Tl2Pd2O5 (space group P42/mmc, no. 131), (210)-oriented surface by r²SCAN => surface energy σ 0.87 J/m2
NaY2RuIrH12 (space group R3m, no. 160), (01-18)-oriented surface by r²SCAN => surface energy σ 0.78 J/m2
CdCr2Te3 (space group I-4m2, no. 119), (101)-oriented surface by r²SCAN+rVV10 => surface energy σ 0.37 J/m2
WTe5 (space group Cmcm, no. 63), (041)-oriented surface by r²SCAN+rVV10 => surface energy σ 0.16 J/m2
LiBTe2 (space group I-42d, no. 122), (110)-oriented surface by r²SCAN => surface energy σ 0.26 J/m2
Sr3WO6 (tristrontium tungstate) (space group P21/c, no. 14), (100)-oriented surface by r²SCAN (remark: perhaps lowered by a distortion) => surface energy σ 1.10 J/m2
Ti2Nb3Al (space group P-3m1, no. 164), (11-20)-oriented surface by r²SCAN => surface energy σ 2.11 J/m2
Ag2ZnGeS4 (space group I-42m, no. 121), (001)-oriented surface by r²SCAN => surface energy σ 0.46 J/m2